1. Ag2HgSiSeTe3 [#8]: MS-B86bl harmonic average of the effective mass of holes over crystal directions 0.146 m_e
2. MgGePAs [#24]: DFT (LDA) harmonic average of the effective mass of holes over crystal directions 0.209 m_e
3. Na2AgI3 [Immm]: DFT (LDA) (remark: doubtful) harmonic average of the effective mass of holes over crystal directions 1.267 m_e
4. CsRbKIrBr6 [#216]: AM05 harmonic average of the effective mass of holes over crystal directions 2.600 m_e, highest Γ-point phonon frequency of the simulation cell 223.5 cm-1
5. K2Li2SnTe4 [#42]: mTASK harmonic average of the effective mass of holes over crystal directions 0.836 m_e
6. BaBS3 [#1]: mBEEF (remark: doubtful) harmonic average of the effective mass of holes over crystal directions 2.037 m_e
7. GaAl2B2As5 [#160]: DFT (PBEsol) (remark: doubtful: the gap is so narrow that the bands may be inverted) harmonic average of the effective mass of holes over crystal directions 0.203 m_e
8. Fr2RbBiF6 [#225]: N12 harmonic average of the effective mass of holes over crystal directions 1.842 m_e
9. TiGeP2O [#9]: LAK harmonic average of the effective mass of holes over crystal directions 0.831 m_e
10. CsRbMg2Bi2 [#99]: DFT (LDA) harmonic average of the effective mass of holes over crystal directions 0.368 m_e
11. Si2TeS3 [#8]: rVV10 (remark: doubtful) harmonic average of the effective mass of holes over crystal directions 1.691 m_e
12. CaBeZn2O4 [#121]: DFT (PBEsol) harmonic average of the effective mass of holes over crystal directions 0.810 m_e, Hill shear modulus 39.78 GPa, VRH Young's modulus 106.1 GPa, elastic constant C11 276.8 GPa, elastic constant C12 109.5 GPa